First-principles data

| Formula | Case | Functional | Remark | Added area-specific resistance vs. the undoped boundary [fΩ m²] | Specific resistance [fΩ m²] | Average electron reflection coefficient [%] | G/A (Landauer) [×10¹⁵ S/m²] |
|---|---|---|---|---|---|---|---|
| Mg impurity in a Σ3 [1-10](112) symmetric tilt boundary of FCC Ir | substituting for Ir, 1.38 solute atoms per nm² | PBEsol+SOC + Landauer transport | the same calculation in r2SCAN missed its lab check on pure metals' clean boundaries; may not be converged | 0.12 | 0.721 | 57.8 | 0.8018 |
| fcc Cu Σ13 (510)[001] symmetric tilt GB with Ni at the boundary | substituting for Cu, 3.07 solute atoms per nm² | LAK + Landauer transport | the same calculation in r2SCAN missed its lab check on pure metals' clean boundaries; the solute hardly binds there; the solute's site lies off the boundary plane; may not be converged | 0.059 | 0.175 | 16.4 | 0.9411 |
| Mg solute at the Σ5 (210)[001] STGB in bcc W | substituting for W, 1.11 solute atoms per nm² | r²SCAN + Landauer transport | this method missed its lab check on pure metals' clean boundaries; may not be converged | 0.11 | 1.53 | 56.6 | 0.3701 |
| Co substituting for Ni at the Σ5 (210)[001] symmetric tilt grain boundary in CsCl-type NiAl | 2.73 solute atoms per nm² | LDA + Landauer transport | the same calculation in r2SCAN missed its lab check on pure metals' clean boundaries; the solute hardly binds there; the solute's site lies off the boundary plane; what a magnetic solute adds depends strongly on the functional; the functionals differ on the solute's moment; may not be converged; its magnetic state is unsure | 0.125 | 0.898 | 47.9 | 0.5336 |
| Mg in the Σ = 5 (210) symmetric tilt boundary of fcc Al, tilt axis [001] | substituting for Al, 1.12 solute atoms per nm² | PBEsol + Landauer transport | the same calculation in r2SCAN missed its lab check on pure metals' clean boundaries; may not be converged | 0.041 | 0.427 | 38.9 | 0.9116 |